| crystal | space group | system | functional | work function φ [eV] | experimental value |
|---|---|---|---|---|---|
| (11-22) trigonal Ni2Se3 surface | P-31c, no. 163 | - | r2SCAN | 5.39 | - |
| (1 1 0) tetragonal Sc4Zn surface | I4/mmm, no. 139 | - | r2SCAN | 3.39 | - |
| Ag6Zn7 | R-3m | (10-14) surface | r2SCAN | 4.26 | - |
| RhIrB | Pnma | (201) surface | r2SCAN | 5.04 | - |
| (1 7 0) orthorhombic CaPdIn2 surface | Cmcm, no. 63 | - | r2SCAN | 3.41 | - |
| (10-11) hexagonal ScCo6Ge6 surface | P6/mmm, no. 191 | - | r2SCAN | 4.12 | - |
| TaNiP2 | Pnma | (001) surface, no spin | r2SCAN | 5.26 | - |
| (0 1 0) orthorhombic Ag2AsSe3 surface | Imm2, no. 44 | - | r2SCAN | 5.40 | - |
| (1 1 0) tetragonal HfAu surface | P4/nmm, no. 129 | - | r2SCAN | 4.46 | - |
| HfCuSi | Pnma | (112) surface | r2SCAN | 4.32 | - |
| (0 0 1) orthorhombic ZrRhCu surface | Cmcm, no. 63 | - | r2SCAN | 4.23 | - |
| (1 1 2) tetragonal MnGe2 surface | I4/mcm, no. 140 | - | r2SCAN | 4.28 | - |
| (1 0 0) orthorhombic Sr2Ni5Zn5 surface | Cmmm, no. 65 | spin polarisation off | r2SCAN | 3.75 | - |
| (10-11) hexagonal TaSi2 surface | - | - | r2SCAN+rVV10 | 4.71 | TaSi2 (P6222): work function = 4.71 eV (298 K) |
| Sc4GeTe3 | P2/c | (10-1) surface | r2SCAN | 3.49 | - |
| (11-22) hexagonal MgTa2N3 surface | P63/mcm, no. 193 | - | r2SCAN | 3.87 | - |
| (1 1 0) B20 PtAl surface | - | - | r2SCAN | 4.65 | - |
| Ba3Nb5O15 | P4/mbm | (110) surface | r2SCAN | 2.40 | - |
| (1 0 -1) monoclinic Ag2TeSe2 surface | C2/m, no. 12 | - | r2SCAN+rVV10 | 4.69 | - |
| (20-21) NiAs-type TiS surface | - | - | PBEsol | 3.42 | - |
| (1 1 2) monoclinic Nd3Rh7Sb4 surface | C2/m, no. 12 | - | r2SCAN | 4.12 | - |
| (10-11) AlB2-type YB2 surface | P6/mmm, no. 191 | - | r2SCAN | 3.20 | - |
| Hf2CuSi4 | Cmcm | (171) surface | r2SCAN+rVV10 | 4.51 | - |
| (0 1 3) orthorhombic TiSBr surface | Pmmn, no. 59 | - | r2SCAN+rVV10 | 5.22 | - |
| MgPb2Bi2 | Cmc21 | (010) surface | r2SCAN+rVV10 | 4.01 | - |
| (1 0 1) tetragonal Ca4Cd3Pb surface | I4/mmm, no. 139 | - | r2SCAN | 3.01 | - |
| (11-23) rhombohedral Hf6C surface | R-3, no. 148 | - | r2SCAN | 3.89 | - |
| (1 1 6) tetragonal Pd5HgZn2 surface | I4/mmm, no. 139 | - | r2SCAN+rVV10 | 4.70 | - |
| LaAg4Si2 | Cmmm | (131) surface | r2SCAN | 4.07 | - |
| CuPN2 | I-42d | (102) surface | r2SCAN+rVV10 | 5.54 | - |
| Zr6CuO | P-1 | (1-11) surface | r2SCAN | 3.55 | - |
| (1 1 1) tetragonal ZrMo7 surface | P4/mmm, no. 123 | - | r2SCAN | 4.04 | - |